SnCdK$_2$Cl$_6$ (R3), with the lattice vectors of K$_2$CdSnBr$_6$; PBEsol; calculated direct band gap: 2.563 eV
K$_2$CaI$_4$ (C2/m); r²SCAN (remark: doubtful); hole effective mass (harmonic mean over directions): 1.082 mₑ
Al$_4$Ga$_2$AsSb$_5$ (P3m1); PET-OMAD-S (machine-learned potential); bulk modulus B$_0$: 52 GPa
PtFeTaTi (F-43m); r2SCAN+rVV10; magnetic moment: 0.34 μB per atom
Mg$_3$CdO$_4$ (R-3m); HSE06 (remark: doubtful); hole effective mass (harmonic mean over directions): 0.939 mₑ
NiYGe$_2$ (Cmcm); r²SCAN; average volume per atom: 17.6 Å³/atom
NaSbTe2 (P1), P1 order with 58% unlike pairs; LDA; hole effective mass (harmonic mean over directions): 0.821 mₑ
AlAgNiTi (F-43m); LDA; formation enthalpy: -0.25 eV atom⁻¹
AlGaAu$_2$Y (P4/nmm); MS-B86bl; reflectivity at 589 nm: 51.70 %; n(589 nm): 2.311; extinction coefficient k at 589 nm: 2.859; n(193 nm): 0.963; extinction coefficient k at 193 nm: 1.993
Ge$_2$H$_4$O$_2$SSe (Pc), under an applied pressure of 2 GPa; GAM; hole effective mass (harmonic mean over directions): 1.085 mₑ
Ga$_4$Al$_3$P$_6$As (R3m); r²SCAN; average volume per atom: 20.7 Å³/atom
Sr2MgPBi (#123); PET-MAD-S 1.6 (machine-learned potential) (remark: without LO-TO splitting); maximum zone-center phonon frequency (no LO-TO splitting): 490 cm^-1
MoHfN$_2$ (P-6m2); PBEsol; average volume per atom: 10.8 Å³/atom
Ga3Al5N7As (P3m1); LDA (remark: doubtful: it includes the strain energy of another functional's geometry); formation enthalpy: -1.04 eV atom⁻¹
HBr (hydrogen bromide) (P6$_3$/mmc); MS2 (remark: doubtful: it includes the strain energy of another functional's geometry); energy difference ΔE with respect to the Cmc21 phase: 545.8 meV per atom
Ba2SrMgTe4 (P2/m); LDA; hole effective mass (harmonic mean over directions): 0.291 mₑ